1. (110) half-Heusler HoNiBi surface, 4.5 Å thick film: r2SCAN ionization potential (IP) 3.5 eV
2. MgCd2ZnO4 (Cmmm): BLYP+D3 volume per atom 12 Å³/atom
3. chromium monogermanide (CrGe) (P6/mmm): r²SCAN+SOC density of electronic states g(E) within roughly 0.2 eV on either side of the Fermi level 0.727 states/eV per atom
4. AgNCO (Cmcm), Fe substituting for Ag, 1 in 8: LDA+U net μ_spin per cell 3 Bohr magnetons, largest on-site spin moment 3.184 Bohr magnetons